Calculated properties

Compound & Symmetry & System & Functional & Remark & Result \\
\hline
monoclinic NbLaO4 & - & Re-on-Nb substitution (Re_{Nb}), 1 out of 4 & hybrid DFT (HSE06) & - & ΔE_sub 5.37 eV \\
Au & - & - & DFT (LDA) & - & mean density of states in a window of roughly ±0.4 eV centred on EF 0.248 states/eV per atom \\
hexagonal SnAl3PdMg3Ge & P-6 & - & WC & - & mean density of states in a window of roughly ±0.4 eV centred on EF 0.252 states/eV per atom \\
trigonal Ni2CoMo2Si4 & P-3m1 & (11-20) slab, 5.6 Å slab & DFT (PBEsol) & - & surface energy γ 2.08 J m-2 \\
tetragonal Al2Au7Mg & I4/mmm & (110) slab, 8.5 Å slab & vdW-DF3-opt1 & doubtful: it includes the strain energy of another functional's geometry & surface energy γ 1.10 J m-2 \\
orthorhombic Fe2UCSi & Cmcm & - & GAM & doubtful & mean density of states in a window of roughly ±0.4 eV centred on EF 1.349 states/eV per atom; spin polarization around the Fermi energy 50.10 %; maximum site-projected spin moment 1.905 Bohr magnetons \\
trigonal GaHgTeI & P3m1 & - & r²SCAN+rVV10 & doubtful & me* 0.27 m0 \\
In4Se3S & P2/m & - & DFT (LDA) & doubtful: it includes the strain energy of another functional's geometry & formation energy from the elements -0.49 eV per atom \\
orthorhombic Ga2S3 & Cmc21 & 2D sheet, 2 ML & HSE06+D3 & - & average distance from each atom to its closest neighbor 2.284 Å; thickness between the outermost atoms 16.25 Å; avg. interlayer spacing 9.445 Å \\
rhombohedral FeRuCrGe & R3m & neutral Ru-on-Cr antisite defect (Ru_{Cr}), 32 atoms per supercell & DFT (r2SCAN) & doubtful: the moment doesn't fit the electron count, so bands are partly filled on this k-mesh & net spin magnetic moment per cell 2.222 Bohr magnetons; maximum site-projected spin moment 2.421 Bohr magnetons \\
tetragonal Ir3Zr2Mg & P4/mmm & - & hybrid DFT (HSE06) & - & mean density of states in a window of roughly ±0.2 eV centred on EF 0.416 states/eV per atom \\
tetragonal AlPt3 & P4/mbm & Be-on-Pt substitution (Be_{Pt}) (site 3 of 3), 1 out of 24 & DFT (LDA) & doubtful: it includes the strain energy of another functional's geometry & ΔE_sub -0.22 eV \\
trigonal FeRuSrO6 & P312 & (11-20) slab, 7.6 Å slab & DFT (r2SCAN) & - & total magnetic moment per atom 0.44 Bohr magnetons per atom \\
Fe4PtNi3 & P4/mmm & neutral Ni-on-Fe antisite, 32-atom cell & DFT (r2SCAN) & - & mean density of states in a window of roughly ±0.4 eV centred on EF 0.625 states/eV per atom; spin polarization around the Fermi energy -55.70 %; net spin magnetic moment per cell 54.9 Bohr magnetons; maximum site-projected spin moment 3.113 Bohr magnetons \\
orthorhombic PtCoRuV & Pmmm & neutral vacant Pt site (Va_{Pt}), 32 atoms per supercell & hybrid DFT (HSE06) & - & mean density of states in a window of roughly ±0.4 eV centred on EF 0.436 states/eV per atom \\
Hf5Al2N3 & R-3m & neutral Al vacancy, 40-atom cell & DFT (r2SCAN) & - & mean density of states in a window of roughly ±0.4 eV centred on EF 0.394 states/eV per atom \\
rhombohedral Nb2Ta3TiGe3 & R3 & - & MS1 & - & volume 17.7 A^3/atom \\
tetragonal PdRb2H4 & I4/mmm & - & HISS & doubtful & orientationally averaged effective hole mass (harmonic average) 8.746 m0 \\
trigonal ZrHf3S6Se2 & P3m1 & neutral Zr-on-Hf antisite defect (Zr_{Hf}) (site 3 of 3), 36 atoms per supercell & DD-PBE0 & - & calculated largest energy gap near the Fermi level 1.127 eV; calculated HOMO-LUMO gap 1.127 eV \\
trigonal LiKSO4 & - & Cd-on-Li substitution (Cd_{Li}), 1 out of 6 & DFT (PBEsol) & - & net spin magnetic moment per cell 1 Bohr magnetons; maximum site-projected spin moment 0.191 Bohr magnetons \\
Ba2Mg2SiGe & Pmc21 & - & DFT (r2SCAN) & doubtful & cell parameter along the b axis 8.555 Å; cell parameter along the c axis 8.223 Å \\
tetragonal Pd3CaSr2Sb4 & P-4m2 & neutral vacant Sr site (Va_{Sr}), 30 atoms per supercell & r²SCAN-L & - & mean density of states in a window of roughly ±0.4 eV centred on EF 0.442 states/eV per atom \\
MgP2 & Pna21 & Se substituting for P (site 2 of 2), 1 in 16 & vdW-DF2 & - & ΔE_sub 0.66 eV \\
monoclinic Ga2InTe3 & C2/m & 2D sheet, 2 ML & OFR2 & - & E_vac − E_VBM 5.07 eV \\